{"compound": "tetragonal Pt6Zn2N", "space_group": "P4/mmm, no. 123", "system": "lattice fixed to that of Ni6Zn2N", "method": "vdW-DF", "mean density of states in a window of roughly ±0.2 eV centred on E_F [states/eV per atom]": 0.314}
{"compound": "trigonal Ge3SSeTe4", "space_group": "P3m1, no. 156", "system": "lattice fixed to that of Hf3SSeTe4", "method": "HISS", "mean density of states in a window of roughly ±0.2 eV centred on E_F [states/eV per atom]": 0.535}
{"compound": "TiRh2Ga", "space_group": "I4/mmm", "method": "PBEsol+SOC", "mean density of states in a window of roughly ±0.2 eV centred on E_F [states/eV per atom]": 0.317, "mean carrier speed at the Fermi energy [10⁵ m/s]": 5.540}
{"compound": "hexagonal HfPd2Zn", "space_group": "P63/mmc, no. 194", "method": "GAM", "mean density of states in a window of roughly ±0.2 eV centred on E_F [states/eV per atom]": 0.596}
{"compound": "orthorhombic NbTi3Si4", "space_group": "Pmm2, no. 25", "method": "HSEsol", "mean density of states in a window of roughly ±0.2 eV centred on E_F [states/eV per atom]": 0.357}
{"compound": "YHfIr2Al", "space_group": "I-4m2", "method": "DFT-LDA", "mean density of states in a window of roughly ±0.2 eV centred on E_F [states/eV per atom]": 0.695}
{"compound": "Heusler FeCo2Ga", "system": "under uniaxial strain of +1.5% in the [111] direction, other dimensions fixed", "method": "DFT-LDA", "mean density of states in a window of roughly ±0.2 eV centred on E_F [states/eV per atom]": 0.358, "mean carrier speed at the Fermi energy [10⁵ m/s]": 5.036, "electron spin polarization in an energy window around E_F [%]": 29.57, "max. atomic spin moment m_s [μB]": 2.672}
{"compound": "orthorhombic TaW3CN3", "space_group": "Pmm2, no. 25", "system": "lattice fixed to that of VW3CN3", "method": "r2SCAN meta-GGA", "mean density of states in a window of roughly ±0.2 eV centred on E_F [states/eV per atom]": 0.342}
{"compound": "hexagonal Ag5Pd", "space_group": "P-62m, no. 189", "system": "lattice fixed to that of Ag5In", "method": "DFT (PBEsol)", "mean density of states in a window of roughly ±0.2 eV centred on E_F [states/eV per atom]": 0.298}
{"compound": "Cu2Al3", "space_group": "I4/mmm", "method": "DFT-LDA", "mean density of states in a window of roughly ±0.2 eV centred on E_F [states/eV per atom]": 0.338}
{"compound": "HfPd5", "space_group": "Cmmm", "system": "on the lattice of VPd5", "method": "HSE06 hybrid DFT", "mean density of states in a window of roughly ±0.2 eV centred on E_F [states/eV per atom]": 0.223}
{"compound": "tetragonal Zr2AgAl", "space_group": "I4/mmm, no. 139", "method": "TM", "mean density of states in a window of roughly ±0.2 eV centred on E_F [states/eV per atom]": 0.855, "mean carrier speed at the Fermi energy [10⁵ m/s]": 3.961}